Computed values

Crystal, Symmetry, System, Method, Surface energy [J/m²]
monoclinic lutetium niobate(001) surface, P2₁, 16.0 Å thick layer, PBE, 1.70
monoclinic ordered Zr₀.₅Ti₀.₅Si₀.₅Ge₀.₅(001) surface, P2₁/m, 13.6 Å thick layer, PET-OMat-S (machine-learned potential), 2.18